Simulation summary

We ran HSE on TiWPt2Al4 (Pmm2) (-2% biaxial strain in the (001) plane) and found that its D(E) averaged from about 0.2 eV below to about 0.2 eV above EF is 0.289 states/eV per atom.